{"formula": "reaction MoO2(acac)2* → MoO(acac)2* + O* on Mo(110) precovered with 9.1 NH per nm²", "case": "1.75 nm² cell, acac: acetylacetonate", "xc": "optB88-vdW//rev-vdW-DF2", "remark": "the same calculation in rev-vdW-DF2 missed its lab check on clean surfaces' barriers; the layer rearranges into a higher form than its reference, and a lower one may exist; the layer has a lower arrangement that the search missed; the barrier may be too high, as the path starts above the reactants' lowest state", "energy barrier for the surface reaction from the adsorbed initial state [eV]": 2.35}
{"formula": "H abstraction from CH3CH(CH3)OH* forming CH3CH(CH2)OH* and H* on Ru(0001) functionalized with 2.5 acac per nm²", "case": "1.59 nm² cell, acac: acetylacetonate", "xc": "RPBE//rev-vdW-DF2", "remark": "the reactant is unbound in this method, so this means little", "energy barrier for the surface reaction from the adsorbed initial state [eV]": 1.03}
{"formula": "surface step SiI3N(C(CH3)(NCH3))(CH3)* → Me-amd* + SiI3* on the Ni/Si-terminated NiSi(010) surface (axes b < a < c)", "case": "Me-amd: N,N'-dimethylacetamidinate", "xc": "rev-vdW-DF2", "remark": "this method missed its lab check; a lower, chelated state may have been missed; the path may rise further; only an estimate, as no saddle converged; further bonds break past the saddle", "energy barrier for the surface reaction from the adsorbed initial state [eV]": 0.42}
{"formula": "reaction C2H2* → 2 CH* on Al-terminated θ-CuAl2(001) precovered with 5.5 N per nm²", "case": "1.46 nm² surface supercell", "xc": "r²SCAN+rVV10//rev-vdW-DF2", "remark": "the same calculation in rev-vdW-DF2 missed its lab check on clean surfaces' barriers; the surface itself rearranges; the layer rearranges into a higher form than its reference, and a lower one may exist; an adsorbed state may be short-lived; the barrier may be too high, as the path starts above the reactants' lowest state", "energy barrier for the surface reaction from the adsorbed initial state [eV]": 1.01}